Simulation summary

At the HSE06 level, the (100) surface of Li2HgSiSe4 in I-42m (8.6 Å film) shows an electron affinity of 4.09 eV. According to HSE06+D3(BJ), NbV2S6 in P-31m (remark: doubtful: it includes the strain energy of another functional's geometry) has an enthalpy of mixing ΔH_mix from the P-3m1 end members VS2 and NbS2 of 0.464 meV atom⁻¹. At the HSE06 level, CaLa13Zr2 in Amm2 (close pair) (remark: doubtful: it includes the strain energy of another functional's geometry) shows a pair interaction energy E_int (negative values indicate attraction) of -0.202 eV. At the r2SCAN level, the point defect O_C in SrMo2Si2C in P4/mmm (1 in 4) shows a near-Fermi-level density of states (DOS, window half-width ≈ 0.4 eV) of 0.484 states/eV per atom. At the LDA level, the (11-20) surface of AuInSn2 in R3m (6.5 Å film) shows a surface energy γ of 0.59 J/m². At the MACE-MPA-0 (machine-learned potential) level, the point defect N_O in CuAuO2 in P6_3/mmc (1 in 16) shows an energy of substitution of 2.58 eV. According to r2SCAN+D3(BJ), the point defect Ag_Hg (site 3 of 3) in CdHg3ZnS5 in Cm (1 in 9) has an energy of substitution of 0.81 eV. At the MACE-MPA-0 (machine-learned potential) level, Ag3Zn6Ga2BO12 in I222 shows a polycrystalline shear wave velocity of 2.443 km s⁻¹ and a ΘD (elastic) of 354.5 K. At the r2SCAN level, Hf3BSe3 in P2_1/m shows a V/N of 20.1 Å^3/atom. According to HSE06, Hg2Zn3Se5 in Imm2 has a length of lattice vector a of 4.148 Å, a lattice constant b of 20.78 Å, a lattice parameter c of 5.911 Å, a ρ_calc of 6.468 g/cm³, a nearest-neighbor distance averaged over all atoms of 2.510 Å and a minimum distance between any two atoms of 2.469 Å. According to AM05, a neutral B vacancy in Mg2Pt6B in Fm-3m (36-atom cell) has a near-Fermi-level density of states (DOS, window half-width ≈ 0.4 eV) of 0.627 states/eV per atom. At the HSE06 level, TiRh2 in Pnma shows a computed bandgap of 0.00 eV.